{"formula": "trigonal Sn5C3Ge2", "sg": "P3m1, no. 156", "xc": "SevenNet-l3i5 (machine-learned potential)", "remark": "without LO-TO splitting", "highest zone-center phonon [cm-1]": 558}
{"formula": "hexagonal AlBNP", "sg": "P-6m2, no. 187", "case": "in the unit cell of AlBNAs", "xc": "PET-OMAD-S+D3(BJ) (machine-learned potential)", "remark": "without LO-TO splitting", "highest zone-center phonon [cm-1]": 898}
{"formula": "trigonal Pb2SnSeTe2", "sg": "P-3m1, no. 164", "xc": "PBE", "remark": "without LO-TO splitting", "highest zone-center phonon [cm-1]": 132}
{"formula": "monoclinic ZrSi7C5Ge3", "sg": "Pm, no. 6", "xc": "PET-OMat-S (machine-learned potential)", "remark": "without LO-TO splitting", "highest zone-center phonon [cm-1]": 869}
{"formula": "trigonal B3NPAs", "sg": "P3m1, no. 156", "xc": "PBEsol", "remark": "without LO-TO splitting", "highest zone-center phonon [cm-1]": 955}
{"formula": "trigonal Sn2PbSeTe2", "sg": "P3m1, no. 156", "xc": "PET-OMat-S (machine-learned potential)", "remark": "without LO-TO splitting", "highest zone-center phonon [cm-1]": 137}
{"formula": "monoclinic PtAs2", "sg": "C2/c, no. 15", "case": "in the unit cell of NiAs2", "xc": "LDA", "remark": "without LO-TO splitting", "highest zone-center phonon [cm-1]": 364}
{"formula": "orthorhombic K2Se3", "sg": "Cmc2_1, no. 36", "xc": "PBE+D3(BJ)", "remark": "without LO-TO splitting", "highest zone-center phonon [cm-1]": 232}
{"formula": "tetragonal ordered W0.5Mo0.5O3", "sg": "P4mm, no. 99", "case": "under an applied pressure of 1.5 GPa", "xc": "LDA", "remark": "without LO-TO splitting", "highest zone-center phonon [cm-1]": 1052}
{"formula": "orthorhombic LiTaO3", "sg": "Cmcm, no. 63", "case": "(100)-plane biaxial strain: -3%", "xc": "optB88-vdW", "remark": "without LO-TO splitting", "highest zone-center phonon [cm-1]": 904}
{"formula": "cubic RuCuAl", "sg": "F-43m, no. 216", "case": "(111)-plane biaxial strain: +1.5%", "xc": "PET-MAD-S 1.6 (machine-learned potential)", "remark": "without LO-TO splitting", "highest zone-center phonon [cm-1]": 287}
{"formula": "rocksalt TlI", "case": "(001) biaxial strain, ε_∥ = +1%, ε_⊥ = 0", "xc": "PBE", "remark": "without LO-TO splitting", "highest zone-center phonon [cm-1]": 41, "measured": "unstrained TlI (CsCl type, Pm-3m): zone-centre TO phonon 52 cm⁻¹"}